Calculated properties

At the r2SCAN+rVV10 level, monoclinic CuBa8N2 (C2/m) shows an occupation n_5p per Ba atom of 6.0, a Ba 5p-band center vs. EF (occupied states) of -14.20 eV, an occupation n_3d per Cu atom of 9.9, a Cu 3d-band center vs. EF (occupied states) of -3.00 eV, an occupation n_2p per N atom of 4.7 and a N 2p-band center vs. EF (occupied states) of -2.08 eV. According to r2SCAN+rVV10, Y4SnBi3 (Pm-3m) has a lightness (L*) of 65, a CIELAB a* of 2, a b* (CIELAB color) of -3 and a C* (CIELAB color) of 4. According to r2SCAN+rVV10, tetragonal AuAsTe2 (P4/mmm) has a nearest-neighbour bond length d(As–Te) of 2.88 angstrom and a nearest-neighbour bond length d(Au–Te) of 2.88 angstrom. At the r²SCAN level, Ba2In5Ga3 (P-4m2) shows a main component Vzz of the EFG tensor at Ba of 3.24 ×10²¹ V/m², an EFG asymmetry parameter η at the Ba site of 0.00, an absolute value of eQV_zz/h at the barium nucleus of 18.5 MHz and a highest zero-field quadrupole resonance frequency of the Ba nuclei of 9.25 MHz.